DFT results

With r²SCAN, we obtain for CsNaSeF₆ (P312) (-1% isotropic strain within the (0001) plane) a static permittivity of 12.

With PBEsol, we obtain for ordered Ga₀.₅In₀.₅AlO₃ (P-3m1) a static permittivity of 12.

With PBEsol, we obtain for ordered BaZr₀.₅Ti₀.₅O₃ (Fm-3m) (remark: doubtful: two programs disagree under PBEsol) a static permittivity of 115.

Calculations on AlSiCN (P3m1) with PBEsol yield a static permittivity of 10.